First-principles data

1. a-InGaZnO4 (low density, 5.53 g/cc), O atom (neighbours Ga at 1.84 Å (which has 4 O), Ga at 1.84 Å (4 O), Zn at 1.93 Å (4 O)), defect-free, quenched sample 3, 1 eV broadening, energy scale calibrated to ZnO's measured peak: r²SCAN with half a core hole (remark: not checked against measurements; a learned potential made the glass) peak cross-section of the O K-edge absorption (1st of 4 peaks) 1.26 Mb, peak cross-section of the O K-edge absorption (2nd of 4 peaks) 1.00 Mb, peak cross-section of the O K-edge absorption (3rd of 4 peaks) 0.66 Mb, peak cross-section of the O K-edge absorption (4th of 4 peaks) 0.54 Mb